{"formula": "A-La2O3", "case": "v_O–Al_La center, charge -1, spin 1/2, on the O site with 4 La at a mean 2.39 Å, about Cs symmetry, nucleus: La with 6 O at 2.35 to 2.86 Å, 3.83 Å from the atom with the most spin", "xc": "DD-PBE0 on HSE06 geometries", "remark": "hardly checked against measurements for such a metal; the orbital term is left out, and may be large; the isotropic part lacks core polarization", "A_iso(¹³⁹La) [MHz]": 125, "anisotropic ¹³⁹La hyperfine coupling constant b (A∥ = a + 2b) [MHz]": 6.16}
{"formula": "hafnon (HfO4Si)", "case": "v_O–La_Hf center, charge 0, spin 1/2, about Cs symmetry, nucleus: La with 7 O at 2.30 to 2.46 Å, part of the defect, 3.57 Å from the atom with the most spin", "xc": "HSE06", "remark": "this charge is never the stable one; the isotropic part lacks core polarization", "A_iso(¹³⁹La) [MHz]": 115, "anisotropic ¹³⁹La hyperfine coupling constant b (A∥ = a + 2b) [MHz]": 28.6}
{"formula": "monoclinic HfO2", "sg": "P21/c", "case": "La on Hf's site next to La on Hf's site, charge -1, spin 1/2, about C1 symmetry, nucleus: La with 7 O at 2.20 to 2.54 Å, part of the defect, 2.54 Å from the atom with the most spin", "xc": "PBEsol on HSE06 geometries", "remark": "this charge is never the stable one; the isotropic part lacks core polarization", "A_iso(¹³⁹La) [MHz]": 20.2, "anisotropic ¹³⁹La hyperfine coupling constant b (A∥ = a + 2b) [MHz]": 17.8}